DFT results

Within r2SCAN meta-GGA, Pd₅AgGa₃ intermetallic in P6₃/mcm is found to have a width of hyperbolic range of 0.00 eV and a mean interband ε2 from 800 to 2500 nm of 39.
La₂PtZn₂ intermetallic in C2/m was studied in r2SCAN meta-GGA, where its width of hyperbolic range equals 0.00 eV and its mean interband ε2 from 800 to 2500 nm equals 44.
Within r2SCAN meta-GGA, Li₄PdCd intermetallic in Cmcm is found to have a width of hyperbolic range of 0.00 eV and a mean interband ε2 from 800 to 2500 nm of 21.
YScGa₆ intermetallic in P6̄m2 was studied in r2SCAN meta-GGA, where its width of hyperbolic range equals 0.00 eV and its mean interband ε2 from 800 to 2500 nm equals 46.